DFT results

CaSr3Se4 (space group Pm-3m) / DFT (PBEsol) / static relative permittivity 12.8
(11-20)-oriented Rh4YMgSb2 surface (space group R-3m), 6.7 Å film / DFT (PBEsol) (remark: doubtful: this method may have relaxed the cell to another structure than the given one) / electronic DOS in a window of about ±0.2 eV centered on the Fermi energy 0.681 states/eV per atom
GaIn2Co4Ru (space group I4mm) / DFT (PBEsol) / D_calc 9.985 g/cm³ / nearest-neighbor distance averaged over all atoms 2.550 Å / lattice parameter along the a axis 4.149 Å / lattice parameter c 24.58 Å / mean bond length at the Ga site for 12-fold coordination 2.687 Å / mean bond length at the In site for 12-fold coordination 2.729 Å
Ag2GeSSe2 (space group Cmc2_1), In_Ge, 1 in 6 / HSE06 hybrid DFT / calculated largest E_g near the Fermi energy 1.014 eV / calculated HOMO-LUMO gap 0.000 eV
wurtzite-stannite CZGS (space group Pmn2_1), Cd_Cu, 1 in 8 / r2SCAN+SOC (remark: doubtful: it includes the strain energy of another functional's geometry) / energy of substitution 0.84 eV
NiSc2As, (010)-oriented slab, about 9 Å thick (on the ordered crystal's own axes) / HSE06 hybrid DFT (remark: doubtful: the cells may be in different spin or electronic states, so their differences needn't come from the stated change) / electronic DOS in a window of about ±0.2 eV centered on the Fermi energy 0.447 states/eV per atom
InRh2Ba, (10-10)-oriented slab, about 12 Å thick (on the ordered crystal's own axes), with Cu for the outermost Rh / DFT (PBEsol) / workfunction 3.40 eV
MgCdS2 (space group Pmc21), (010) surface, 7.0 Å film / HSE06 hybrid DFT / nearest-neighbor distance averaged over all atoms 2.432 Å / film thickness measured between the outermost atomic centers 4.986 Å / closest atom–atom distance 2.411 Å
Cu4Ti3Ge2 (space group P31m), Ge_Cu[0] (12-fold site), 27-atom cell, from the pure elements / HSE06 hybrid DFT (remark: doubtful: it includes the strain energy of another functional's geometry) / formation energy 0.14 eV
MgCd5S2Se4 (space group Cm) / r2SCAN meta-GGA / E_f -0.90 eV atom⁻¹
SrBaCs2Te2F2 (space group P4mm) / HSE06 hybrid DFT / E_f -2.19 eV atom⁻¹
molybdenum monophosphide (space group P3m1), Zr_Mo, 1 in 18 / HSE06 hybrid DFT / electronic DOS in a window of about ±0.4 eV centered on the Fermi energy 0.335 states/eV per atom